Calculated properties

## ordered PbS0.8Te0.2 in C2/m, (110)-oriented surface, 8.2 Å slab
GGA-PBE results
⟨dNN⟩: 2.765 angstrom
z_max − z_min of the slab's atomic positions: 6.968 angstrom
minimum distance between any two atoms: 2.653 angstrom

## LuNi4As2 in P42/mnm, (001)-oriented surface, 7.4 Å slab
GGA-PBEsol results
⟨dNN⟩: 2.385 angstrom
z_max − z_min of the slab's atomic positions: 5.931 angstrom
minimum distance between any two atoms: 2.284 angstrom

## SnGeH, ultrathin sheet, fluorine replacing the outermost hydrogen
GGA-PBE results
⟨dNN⟩: 2.124 angstrom
thickness d from the bottommost to the topmost atom: 7.989 angstrom
minimum distance d_min from a substitution site to any atom in the rest of the slab: 1.938 angstrom

## PbSnO2 in P4/nmm, ultrathin sheet, 1-layer
PBE+D3(BJ) results
⟨dNN⟩: 2.279 angstrom
thickness d from the bottommost to the topmost atom: 2.401 angstrom
lattice parameter a: 3.905 angstrom

## hexagonal WC in P-6m2, (11-20)-oriented surface, 5.8 Å slab
GGA-PBE results
⟨dNN⟩: 2.100 angstrom
z_max − z_min of the slab's atomic positions: 4.141 angstrom
minimum distance between any two atoms: 2.043 angstrom

## Pt in Fm-3m, (111) surface, 11.5 Å film
GGA-PBE results
⟨dNN⟩: 2.796 angstrom
z_max − z_min of the slab's atomic positions: 9.173 angstrom
minimum distance between any two atoms: 2.790 angstrom

## TaW2CN2 in Amm2, (010)-oriented surface, 13.2 Å slab
GGA-PBE results
⟨dNN⟩: 2.158 angstrom
z_max − z_min of the slab's atomic positions: 11.47 angstrom
minimum distance between any two atoms: 2.043 angstrom

## AuCuSnBi in P3m1, (11-20) surface, 8.7 Å film
r²SCAN results
⟨dNN⟩: 2.666 angstrom
z_max − z_min of the slab's atomic positions: 6.742 angstrom
minimum distance between any two atoms: 2.622 angstrom